{"formula": "12H polytype of CdI₂", "sg": "P3̄m1, #164", "case": "2D form, 3 layers thick", "xc": "DFT (LDA)", "remark": "doubtful", "ionization potential [eV]": 6.13}
{"formula": "KBa₃Nb₄O₁₂", "sg": "P4/mmm, #123", "case": "substitutional chlorine impurity at the oxygen site (site 3 of 3), 1/24 substitution", "xc": "HSE03", "DOS within ~0.4 eV of EF [states/eV per atom]": 0.222}
{"formula": "Ba₃Sr₃Sn₂Te₈", "sg": "Pm, #6", "xc": "DFT (r2SCAN)", "ΔHf [eV per atom]": -1.58}
{"formula": "MnRh₃Ga₂", "sg": "P2/m, #10", "xc": "hybrid DFT (HSE06)", "calculated E_gap [eV]": 0.00}
{"formula": "Co₃PtCu₃(112̄0)", "sg": "R3m, #160", "case": "6.4 Å thick layer", "xc": "DFT (r2SCAN)", "DOS within ~0.2 eV of EF [states/eV per atom]": 0.603, "spin polarization ratio near the Fermi energy [%]": -42.12, "largest local spin magnetic moment μ_spin [μB]": 2.132}
{"formula": "InAuAs₂(010)", "sg": "C2/m, #12", "case": "5.5 Å thick layer", "xc": "r²SCAN+SOC", "remark": "doubtful: it includes the strain energy of another functional's geometry", "surface energy per unit area [J/m2]": 0.84}
{"formula": "CrSeBr", "case": "substitutional antimony impurity at the selenium site in a sheet, 1/12 substitution", "xc": "HISS", "remark": "doubtful", "EA [eV]": 5.40}
{"formula": "L21 UNi₂In", "case": "substitutional hafnium impurity at the uranium site, 1/8 substitution", "xc": "DFT-PBEsol", "DOS within ~0.4 eV of EF [states/eV per atom]": 1.520}
{"formula": "Sc₄ZrRu₅(110)", "sg": "P4/mmm, #123", "case": "6.8 Å thick layer", "xc": "hybrid DFT (HSE06)", "vacuum work function [eV]": 4.26}
{"formula": "Sr₄SnO₆", "sg": "R3̄c, #167", "case": "substitutional bismuth impurity at the tin site, 1/4 substitution", "xc": "PBE0", "calculated largest eigenvalue gap in the neighborhood of the Fermi level [eV]": 1.943, "calculated HOMO-LUMO gap [eV]": 1.852, "net spin magnetisation per cell [μB]": 1, "largest local spin magnetic moment μ_spin [μB]": 0.154}
{"formula": "MnFePd2Ni4", "sg": "Pmm2", "case": "neutral Fe-on-Ni antisite (site 4 of 4), 32-atom cell", "xc": "DFT (r2SCAN)", "mean outward relaxation of the nearest neighbours around the defect [angstrom]": 0.016, "largest displacement magnitude among host-lattice atoms [angstrom]": 0.042}
{"formula": "MgZn₂S₂Se", "sg": "Imm2, #44", "case": "substitutional aluminum impurity at the magnesium site, 1/9 substitution", "xc": "hybrid DFT (HSE06)", "calculated largest eigenvalue gap in the neighborhood of the Fermi level [eV]": 2.971, "calculated HOMO-LUMO gap [eV]": 0.000}
{"formula": "TiNi₈", "sg": "I4/mmm, #139", "xc": "EAM (force field)", "VRH shear modulus G [GPa]": 76.50, "aggregate Young's modulus Y (VRH) [GPa]": 199.3, "C11 [GPa]": 289.8, "C12 [GPa]": 74.71, "C13 [GPa]": 139.2, "C33 [GPa]": 228.9}
{"formula": "V₃FeGaSe₈", "sg": "R3m, #160", "case": "neutral vacancy on the selenium sublattice (next to 3 V), cell size N_atoms = 26", "xc": "DFT-PBEsol", "DOS within ~0.4 eV of EF [states/eV per atom]": 0.530, "spin polarization ratio near the Fermi energy [%]": 7.72, "net spin magnetisation per cell [μB]": 7.889, "largest local spin magnetic moment μ_spin [μB]": 1.485}
{"formula": "KLi₂LuSb₂", "sg": "P3̄m1, #164", "xc": "DFT-PBEsol", "volume [Å^3/atom]": 26.0}
{"formula": "TaNbW4", "sg": "P-3m1", "case": "Pb substituting for Ta, 1 in 6", "xc": "r²SCAN+SOC", "DOS within ~0.4 eV of EF [states/eV per atom]": 0.464}
{"formula": "Cd5HgTe6", "sg": "P31m", "xc": "Stillinger-Weber (force field)", "compression modulus [GPa]": 43}
{"formula": "ordered GaP₀.₈₇₅As₀.₁₂₅", "sg": "Fmm2, #42", "case": "neutral native phosphorus interstitial, cell size N_atoms = 32", "xc": "hybrid DFT (HSE06)", "calculated largest eigenvalue gap in the neighborhood of the Fermi level [eV]": 0.936, "calculated HOMO-LUMO gap [eV]": 0.000}
{"formula": "B4P3Sb", "sg": "I-42m", "xc": "hybrid DFT (HSE06)", "hole conductivity effective mass (directional harmonic mean) [mₑ]": 0.272}
{"formula": "InSn₂Te₃", "sg": "P3̄m1, #164", "xc": "DFT (r2SCAN)", "volume [Å^3/atom]": 31.5}
{"formula": "CsMgTlTe₂(010)", "sg": "C2/m, #12", "case": "4.7 Å thick layer", "xc": "DFT-PBEsol", "mean nearest-neighbour (NN) spacing [angstrom]": 2.981, "vertical distance between the film's topmost and bottommost nuclei [angstrom]": 3.406, "shortest nearest-neighbor distance [angstrom]": 2.691}
{"formula": "BaPdAg₂Ga₄", "sg": "R3̄m, #166", "case": "substitutional copper impurity at the palladium site, 1/4 substitution", "xc": "HISS", "DOS within ~0.4 eV of EF [states/eV per atom]": 0.319}
{"formula": "HgGeS(112̄0)", "sg": "P3m1, #156", "case": "7.1 Å thick layer", "xc": "DFT-PBEsol", "ionization potential [eV]": 5.14}
{"formula": "InBiSe₂(112̄0)", "sg": "R3m, #160", "case": "6.3 Å thick layer", "xc": "optB86b-vdW", "ionization potential [eV]": 4.71}